rVV10 gives an atomically thin sheet of TaMoS<sub>3</sub>Se (Pmc2<sub>1</sub>) (2 layers) (remark: doubtful) a work function Φ of 6.07 eV.